Calculated properties

Formula & System & Method & Remark & b(⁹¹Zr) (axial hf coupling, A∥ = a + 2b) [MHz] \\
\hline
monoclinic zirconium oxide & niobium atom occupying a zirconium lattice site adjacent to a strontium atom occupying a zirconium lattice site, charge 0, spin 1/2, about C1 symmetry, nucleus: Zr with 7 O at 1.98 to 2.49 Å, 2.1 Å from the atom with the most spin & DD-PBE0 on HSE06 geometries & this charge is never the stable one; the isotropic part lacks core polarization & -0.93 \\